gaseous CuF(vtms)⁺, doublet, rearranged, cation of: fluoro(vinyltrimethylsilane)copper
functional: ωB97X-D3(BJ)
Cu–F interatomic distance: 1.734 angstrom
d$_{min}$(Cu–C): 2.127 angstrom

gaseous CuF(dmap)⁻, singlet, anion of: (1-dimethylamino-2-propoxo)fluorocopper
functional: ωB97X-D3(BJ)
Cu–F interatomic distance: 1.844 angstrom
Cu–O interatomic distance: 1.874 angstrom
Cu–N interatomic distance: 2.616 angstrom
bond angle ∠(F–Cu–N): 104 deg
bond angle ∠(F–Cu–O): 177 deg
bond angle ∠(N–Cu–O): 79 deg

gaseous CuF⁺, doublet, cation of: copper monofluoride
functional: ωB97X-D3(BJ)
Cu–F interatomic distance: 1.695 angstrom